gaseous FeCl2, name: iron dichloride by ωB97M-V//ωB97X-D3(BJ) -> Fe 3d contribution to the hole orbital after ionisation without geometry relaxation 100 %, r_rms of the orbital vacated on vertical ionisation 0.7 angstrom